DFT results

At the RPBE+D4 level, Cl diffusion along the coincidence interface of Cu(111) with two sheets of 2H-MoS2 (19:12 supercell match, relative rotation 6.6°, with the strain (-0.2% and -0.2%) applied to MoS2) (remark: the same calculation in r2SCAN missed its lab check; an idealized interface) shows an energy of the segregated solute minus that at its most stable site in bulk Cu of -1.43 eV.

At the RPBE level, ruthenium diffusion along the CSL heterointerface of Cu(111) and Ti(0001) (4:3 lattice match, 30° rotation, strains of -0.6% and -0.6% in Ti) (remark: the same calculation in r2SCAN missed its lab check; an idealized interface; metastable, as the host can rebuild around the defect; the defect probably lies lower away from the interface) shows an energy of the segregated solute minus that at its most stable site in bulk Cu of -1.12 eV.

At the r²SCAN level, Mg migration along the Σ5 (210)[001] symmetric tilt grain boundary in fcc Cu (remark: this method missed its lab check) shows an energy of the segregated solute minus that at its most stable site in bulk Cu of -0.70 eV.

At the GGA-PBEsol level, interfacial diffusion of Sn at the Cu(111)/α-quartz SiO2(0001) coincidence interface with O termination (4:1 supercell match, relative rotation 0°, with the strain (2.8% and 2.8%) applied to SiO2) (remark: the same calculation in r2SCAN missed its lab check; an idealized interface) shows an energy of the segregated solute minus that at its most stable site in bulk Cu of -0.81 eV.